First-principles data

At the DFT (r2SCAN) level, molybdenum substituting for silicon at the (211) twin boundary in C11b WSi$_{2}$ (one impurity atom per 0.85 nm²) (remark: not checked against measurements) shows a segregation energy from a substitutional site in bulk WSi2 (negative if bound) (most stable site) of -3.26 eV.
According to DFT (r2SCAN), substitutional Cu on W sites at the WSi$_{2}$(110)/TiN(111) interface (tetragonal WSi$_{2}$, N-terminated TiN) (solute replacing the most open W atom, one per 0.71 nm², 4:9 surface-cell coincidence, 0.2° rotation, strain on TiN 1.2% and 0.4%) (remark: not checked against measurements; an idealized interface, with no sites tried inside the TiN) has a segregation energy from a substitutional site in bulk WSi2 (negative if bound) of 0.03 eV.